Simulation summary

r2SCAN predicts that Tm3YO6 [Pm, No. 6] has a free path beyond which half of the heat is carried at 300 K by the Boltzmann equation in r2SCAN of 52.1 nm, a mean lattice thermal conductivity with one isotope of each element at 300 K by the Boltzmann equation in r2SCAN of 4.33 W/(m K) and a share of the heat-carrying phonons' scattering that is by four-phonon collisions at 300 K by the Boltzmann equation in r2SCAN of 10.0 %.
r2SCAN+rVV10 predicts that Zn3Sn2P4Te [Cmc21] has a free path beyond which half of the heat is carried at 300 K by the Boltzmann equation in r2SCAN of 204.2 nm and a share of the heat-carrying phonons' scattering that is by four-phonon collisions at 300 K by the Boltzmann equation in r2SCAN of 15.0 %.
r2SCAN+rVV10 predicts that NiPtS2Cl2 [R-3m] has a free path beyond which half of the heat is carried at 300 K by the Boltzmann equation in r2SCAN of 96.3 nm and a share of the heat-carrying phonons' scattering that is by four-phonon collisions at 300 K by the Boltzmann equation in r2SCAN of 9.0 %.
r2SCAN gives LaMoBO6 [P21, No. 4] a free path beyond which half of the heat is carried at 300 K by the Boltzmann equation in r2SCAN of 3.9 nm, a mean lattice thermal conductivity with one isotope of each element at 300 K by the Boltzmann equation in r2SCAN of 2.03 W/(m K) and a share of the heat-carrying phonons' scattering that is by four-phonon collisions at 300 K by the Boltzmann equation in r2SCAN of 10.6 %.
r2SCAN predicts that GdLuO3 [Ibca, No. 73] has a free path beyond which half of the heat is carried at 300 K by the Boltzmann equation in r2SCAN of 128.4 nm and a share of the heat-carrying phonons' scattering that is by four-phonon collisions at 300 K by the Boltzmann equation in r2SCAN of 2.7 %.
r2SCAN gives monoclinic Gd2O3 [C2/m] a free path beyond which half of the heat is carried at 300 K by the Boltzmann equation in r2SCAN of 18.7 nm and a share of the heat-carrying phonons' scattering that is by four-phonon collisions at 300 K by the Boltzmann equation in r2SCAN of 16.7 %.
r2SCAN gives LiAlW4Si7N16 [R3m, No. 160] a free path beyond which half of the heat is carried at 300 K by the Boltzmann equation in r2SCAN of 336.7 nm, a mean lattice thermal conductivity with one isotope of each element at 300 K by the Boltzmann equation in r2SCAN of 102.23 W/(m K) and a share of the heat-carrying phonons' scattering that is by four-phonon collisions at 300 K by the Boltzmann equation in r2SCAN of 1.7 %.
r2SCAN+rVV10 gives Mg3H4O [R-3m, No. 166] a free path beyond which half of the heat is carried at 300 K by the Boltzmann equation in r2SCAN of 25.5 nm, a mean lattice thermal conductivity with one isotope of each element at 300 K by the Boltzmann equation in r2SCAN of 19.11 W/(m K) and a share of the heat-carrying phonons' scattering that is by four-phonon collisions at 300 K by the Boltzmann equation in r2SCAN of 6.0 %.
r2SCAN+rVV10 gives goethite (FeO(OH)) a free path beyond which half of the heat is carried at 300 K by the Boltzmann equation in r2SCAN of 46.0 nm and a share of the heat-carrying phonons' scattering that is by four-phonon collisions at 300 K by the Boltzmann equation in r2SCAN of 4.5 %.
r2SCAN predicts that CoV2Se4 [C2/m] has a free path beyond which half of the heat is carried at 300 K by the Boltzmann equation in r2SCAN of 16.0 nm and a share of the heat-carrying phonons' scattering that is by four-phonon collisions at 300 K by the Boltzmann equation in r2SCAN of 9.8 %.
r2SCAN gives Ca3CoN3 [P63/m, No. 176] a free path beyond which half of the heat is carried at 300 K by the Boltzmann equation in r2SCAN of 47.8 nm and a share of the heat-carrying phonons' scattering that is by four-phonon collisions at 300 K by the Boltzmann equation in r2SCAN of 4.0 %.
r2SCAN+rVV10 gives SnS2 [R-3m, No. 166] a free path beyond which half of the heat is carried at 300 K by the Boltzmann equation in r2SCAN of 46.7 nm, a mean lattice thermal conductivity with one isotope of each element at 300 K by the Boltzmann equation in r2SCAN of 10.44 W/(m K) and a share of the heat-carrying phonons' scattering that is by four-phonon collisions at 300 K by the Boltzmann equation in r2SCAN of 4.0 %.
r2SCAN+rVV10 predicts that CrVO2(OH)2 [Pmn21, No. 31] has a free path beyond which half of the heat is carried at 300 K by the Boltzmann equation in r2SCAN of 27.2 nm and a share of the heat-carrying phonons' scattering that is by four-phonon collisions at 300 K by the Boltzmann equation in r2SCAN of 4.6 %.
r2SCAN+rVV10 gives Mg3VS4 [P63/mmc, No. 194] a free path beyond which half of the heat is carried at 300 K by the Boltzmann equation in r2SCAN of 16.7 nm and a share of the heat-carrying phonons' scattering that is by four-phonon collisions at 300 K by the Boltzmann equation in r2SCAN of 16.0 %.
r2SCAN gives Ca5Pb3Zr8O24 [Pmc21] a free path beyond which half of the heat is carried at 300 K by the Boltzmann equation in r2SCAN of 2.2 nm, a mean lattice thermal conductivity with one isotope of each element at 300 K by the Boltzmann equation in r2SCAN of 1.37 W/(m K) and a share of the heat-carrying phonons' scattering that is by four-phonon collisions at 300 K by the Boltzmann equation in r2SCAN of 20.7 %.
r2SCAN+rVV10 gives AuAlSnTe4 [P2/m, No. 10] a free path beyond which half of the heat is carried at 300 K by the Boltzmann equation in r2SCAN of 6.0 nm and a share of the heat-carrying phonons' scattering that is by four-phonon collisions at 300 K by the Boltzmann equation in r2SCAN of 18.3 %.